DFT results

Formula & Case & Theory & Remark & Initial-state Zn 1s binding-energy shift (relative to its element's mean in the defect-free film) [eV] & Initial-state Zn 1s binding-energy shift (relative to the same atom without the defect) [eV] \\
\hline
am-InGaZnO$_{4}$ & Zn atom (neighbours O at 1.94 and 2.01 Å; H at 1.61 Å; nearest metal Ga at 2.76 Å; 1.61 Å from the defect) at an O vacancy with one H 2.2 Å away (charge -1; as H on metal; the missing O was bonded to 1 Ga and 2 Zn; the metals nearest to the vacant site are Zn at 1.6 Å, Ga at 1.7 Å, Zn at 1.7 Å, Zn at 2.7 Å and Zn at 3.3 Å) & r²SCAN & not checked against measurements; a learned potential made the glass; it may ionize in a larger cell; metals trap two of the electrons, and in HSE06 such forms are almost never as stable as charge +1; without the cell's charged background, about 0.2 eV higher per unit of positive charge; with the core hole its sign may differ & 0.76 & -0.06 \\
amorphous In-Ga-Zn oxide (In:Ga:Zn = 1:1:2) & Zn atom (bonded to 4 O; 3.48 Å from the defect) at interstitial H (charge -1; as a hydroxyl; nearest metals Zn at 2.4 Å, Zn at 2.4 Å, Zn at 2.5 Å, Zn at 2.8 Å and In at 2.9 Å) & r²SCAN & not checked against measurements; a learned potential made the glass; it may ionize in a larger cell; metals trap two of the electrons, and in HSE06 such forms are almost never as stable as charge +1; includes a lasting rearrangement of the glass; without the cell's charged background, about 0.2 eV higher per unit of positive charge; with the core hole its sign may differ & -0.07 & 0.09 \\
a-In–Ga–Zn–O with cation ratio In:Ga:Zn = 1:4:1 & Zn atom (bonded to 4 O; 2.86 Å from the defect) at interstitial H (charge -1; as a hydroxyl; nearest metals Ga at 2.3 Å, Zn at 2.6 Å, Ga at 2.6 Å, In at 2.8 Å and Zn at 2.9 Å) & r²SCAN & not checked against measurements; a learned potential made the glass; metals trap two of the electrons, and in HSE06 such forms are almost never as stable as charge +1; includes a lasting rearrangement of the glass; without the cell's charged background, about 0.2 eV higher per unit of positive charge; with the core hole its sign may differ & 0.10 & 0.16 \\
amorphous InZnO_x (In/Zn = 1/5) & Zn atom (bonded to 4 O; 3.53 Å from the defect) at an O vacancy holding two H (charge 0; as two H on metals; the missing O was bonded to 2 In and 2 Zn; nearest metals Zn at 1.9 Å, In at 2.2 Å, In at 2.5 Å, Zn at 2.7 Å and Zn at 3.6 Å) & r²SCAN & not checked against measurements; a learned potential made the glass; with the core hole its sign may differ & -0.08 & 0.07 \\
amorphous InZnO_x (In/Zn = 1/2) & Zn atom (bonded to 5 O; to 4 O without the defect; 3.41 Å from the defect) at an O vacancy holding one H (charge +1; as H on metal; the missing O was bonded to 2 In and 2 Zn; nearest metals Zn at 1.9 Å, In at 2.1 Å, In at 2.2 Å, Zn at 2.7 Å and Zn at 3.4 Å) & r²SCAN & not checked against measurements; a learned potential made the glass; includes a lasting rearrangement of the glass; without the cell's charged background, about 0.2 eV higher per unit of positive charge; with the core hole its sign may differ & -0.19 & -0.09 \\
amorphous GaZnO_x (Ga/Zn = 1/1) & Zn atom (bonded to 5 O; to 4 O without the defect; 3.26 Å from the defect) at an O vacancy holding two H (charge +2; as one H on metal and a hydroxyl; the missing O was bonded to 2 Ga and 1 Zn; nearest metals Ga at 1.5 Å, Zn at 2.4 Å, Ga at 2.5 Å, Zn at 3.1 Å and Zn at 3.3 Å) & r²SCAN & not checked against measurements; a learned potential made the glass; without the cell's charged background, about 0.2 eV higher per unit of positive charge; with the core hole its sign may differ & 0.16 & 0.26 \\
a-In–Ga–Zn–O with cation ratio In:Ga:Zn = 2:1:3 & Zn atom (bonded to 4 O; 2.47 Å from the defect) at an O vacancy (charge 0; the missing O was bonded to 2 In and 2 Zn; nearest metals In at 1.6 Å, Zn at 1.8 Å, In at 2.3 Å, Zn at 2.5 Å and Zn at 3.4 Å) & r²SCAN & not checked against measurements; a learned potential made the glass; with the core hole its sign may differ & 0.31 & 0.45 \\
amorphous GaZnO_x (Ga/Zn = 2/1) & Zn atom (neighbours O at 1.93, 1.97 and 2.05 Å; H at 1.63 Å; nearest metal Ga at 2.71 Å; 1.63 Å from the defect) at interstitial H (charge -1; as H on metal; nearest metals Zn at 1.6 Å, Ga at 1.9 Å, Ga at 2.9 Å, Ga at 2.9 Å and Ga at 3.0 Å) & r²SCAN & not checked against measurements; a learned potential made the glass; usually not the lowest form at this charge; without the cell's charged background, about 0.2 eV higher per unit of positive charge; with the core hole its sign may differ & 0.00 & -0.77 \\
a-In–Ga–Zn–O with cation ratio In:Ga:Zn = 1:1:4 & Zn atom (bonded to 4 O; 3.96 Å from the defect) at an O vacancy (charge +2; the missing O was bonded to 1 In and 3 Zn; nearest metals Zn at 1.8 Å, Zn at 2.0 Å, Zn at 2.2 Å, In at 2.4 Å and Ga at 3.5 Å) & r²SCAN & not checked against measurements; a learned potential made the glass; without the cell's charged background, about 0.2 eV higher per unit of positive charge; with the core hole its sign may differ & 0.19 & -0.15 \\
a-In–Ga–Zn–O with cation ratio In:Ga:Zn = 1:3:2 & Zn atom (bonded to 4 O; 3.84 Å from the defect) at interstitial H (charge +1; as a hydroxyl; nearest metals Ga at 2.4 Å, Zn at 2.6 Å, In at 3.0 Å, Ga at 3.1 Å and Zn at 3.3 Å) & r²SCAN & not checked against measurements; a learned potential made the glass; without the cell's charged background, about 0.2 eV higher per unit of positive charge; with the core hole its sign may differ & -0.30 & 0.03 \\
amorphous GaZnO_x (Ga/Zn = 1/2) & Zn atom (bonded to 4 O; to 5 O without the defect; 2.70 Å from the defect) at interstitial H (charge -1; as H on metal; nearest metals Zn at 1.7 Å, Zn at 1.8 Å, Zn at 2.7 Å, Zn at 3.0 Å and Zn at 3.3 Å) & r²SCAN & not checked against measurements; a learned potential made the glass; usually not the lowest form at this charge; includes a lasting rearrangement of the glass; without the cell's charged background, about 0.2 eV higher per unit of positive charge; with the core hole its sign may differ & 0.35 & 0.31 \\
a-In–Ga–Zn–O with cation ratio In:Ga:Zn = 1:3:6 & Zn atom (bonded to 5 O; 3.20 Å from the defect) at interstitial H (charge -1; as H on metal; nearest metals Zn at 1.7 Å, Ga at 1.9 Å, Ga at 2.8 Å, In at 2.8 Å and Zn at 2.9 Å) & r²SCAN & not checked against measurements; a learned potential made the glass; usually not the lowest form at this charge; without the cell's charged background, about 0.2 eV higher per unit of positive charge; with the core hole its sign may differ & -0.20 & 0.09 \\
amorphous InZnO_x (In/Zn = 1/3) & Zn atom (bonded to 4 O; 3.59 Å from the defect) at interstitial H (charge +1; as a hydroxyl; nearest metals Zn at 2.3 Å, Zn at 2.4 Å, In at 2.6 Å, In at 2.8 Å and In at 2.9 Å) & r²SCAN & not checked against measurements; a learned potential made the glass; without the cell's charged background, about 0.2 eV higher per unit of positive charge; with the core hole its sign may differ & -0.11 & 0.20 \\
amorphous GaZnO_x (Ga/Zn = 1/5) & Zn atom (bonded to 4 O; 2.74 Å from the defect) at an O vacancy holding one H (charge +1; as H on metal; the missing O was bonded to 4 Zn; nearest metals Zn at 1.8 Å, Zn at 1.9 Å, Zn at 2.6 Å, Zn at 2.7 Å and Zn at 3.1 Å) & r²SCAN & not checked against measurements; a learned potential made the glass; without the cell's charged background, about 0.2 eV higher per unit of positive charge; with the core hole its sign may differ & 0.31 & 0.27 \\
amorphous In-Ga-Zn oxide (In:Ga:Zn = 10:1:1) & Zn atom (neighbours O at 1.93, 1.97, 2.01 and 2.02 Å; nearest metal In at 3.07 Å; 2.23 Å from the defect) at an O vacancy (charge +2; the missing O was bonded to 2 In and 1 Zn; nearest metals Zn at 2.2 Å, In at 2.3 Å, In at 2.9 Å, Ga at 3.0 Å and In at 3.6 Å) & r²SCAN & not checked against measurements; a learned potential made the glass; without the cell's charged background, about 0.2 eV higher per unit of positive charge; with the core hole its sign may differ & 0.07 & 0.58 \\
amorphous InZnO_x (In/Zn = 1/1) & Zn atom (bonded to 4 O; 3.93 Å from the defect) at interstitial H (charge -1; as a hydroxyl; nearest metals Zn at 2.5 Å, In at 2.6 Å, In at 2.8 Å, Zn at 2.8 Å and In at 3.5 Å) & r²SCAN & not checked against measurements; a learned potential made the glass; it may ionize in a larger cell; metals trap two of the electrons, and in HSE06 such forms are almost never as stable as charge +1; includes a lasting rearrangement of the glass; without the cell's charged background, about 0.2 eV higher per unit of positive charge; with the core hole its sign may differ & 0.10 & 0.34 \\
a-In–Ga–Zn–O with cation ratio In:Ga:Zn = 1:2:1 & Zn atom (bonded to 5 O; 2.80 Å from the defect) at interstitial H (charge +1; as a hydroxyl; nearest metals Ga at 2.4 Å, Ga at 2.8 Å, Ga at 2.8 Å, Zn at 2.8 Å and Ga at 2.9 Å) & r²SCAN & not checked against measurements; a learned potential made the glass; includes a lasting rearrangement of the glass; without the cell's charged background, about 0.2 eV higher per unit of positive charge; with the core hole its sign may differ & -0.24 & 0.28 \\
a-In–Ga–Zn–O with cation ratio In:Ga:Zn = 5:1:6 & Zn atom (bonded to 5 O; 2.65 Å from the defect) at an O vacancy holding two H (charge +2; as one H on metal and a hydroxyl; the missing O was bonded to 4 Zn; nearest metals Zn at 1.9 Å, Zn at 1.9 Å, Zn at 2.0 Å, Zn at 2.0 Å and Ga at 3.6 Å) & r²SCAN & not checked against measurements; a learned potential made the glass; without the cell's charged background, about 0.2 eV higher per unit of positive charge; with the core hole its sign may differ & 0.24 & 0.21 \\
amorphous In-Ga-Zn oxide (In:Ga:Zn = 4:1:1) & Zn atom (bonded to 4 O; to 5 O without the defect; 3.56 Å from the defect) at two interstitial H from a split H2 (charge 0; as one H on metal and a hydroxyl; the metals nearest to either H are In at 1.8 Å, In at 2.6 Å, In at 2.6 Å, In at 2.6 Å and In at 2.7 Å) & r²SCAN & not checked against measurements; a learned potential made the glass; with the core hole its sign may differ & 0.55 & 0.04 \\
amorphous GaZnO_x (Ga/Zn = 5/1) & Zn atom (bonded to 4 O; 3.05 Å from the defect) at interstitial H (charge +1; as a hydroxyl; nearest metals Ga at 2.4 Å, Zn at 2.6 Å, Ga at 2.6 Å, Zn at 3.1 Å and Ga at 3.1 Å) & r²SCAN & not checked against measurements; a learned potential made the glass; includes a lasting rearrangement of the glass; without the cell's charged background, about 0.2 eV higher per unit of positive charge; with the core hole its sign may differ & 0.04 & 0.14 \\
a-In–Ga–Zn–O with cation ratio In:Ga:Zn = 5:1:3 & Zn atom (bonded to 4 O; to 5 O without the defect; 2.51 Å from the defect) at an O vacancy (charge +2; the missing O was bonded to 2 In and 2 Zn; nearest metals In at 2.3 Å, In at 2.5 Å, Zn at 2.5 Å, Zn at 2.7 Å and Zn at 2.8 Å) & r²SCAN & not checked against measurements; a learned potential made the glass; includes a lasting rearrangement of the glass; without the cell's charged background, about 0.2 eV higher per unit of positive charge; with the core hole its sign may differ & 0.01 & 0.21 \\